Computed values

Compound & Space group & System & Method & Result \\
\hline
trigonal Ti$_{3}$Co$_{2}$Cu & P$\bar{3}$m1, No. 164 & (10$\bar{1}$0) surface plane, t$_{film}$ = 3.6 Å & DFT-PBEsol & mean distance to the closest neighbouring atom 2.246 angstrom; slab thickness between the outermost nuclei 2.399 angstrom; closest atom–atom distance 2.098 angstrom \\
orthorhombic Mo$_{2}$SSe$_{3}$ & Pmm2, No. 25 & - & PBEsol+DMFT & largest screened d-shell local moment in the paramagnetic phase 0.065 Bohr magnetons; largest instantaneous d-electron local moment 1.752 Bohr magnetons \\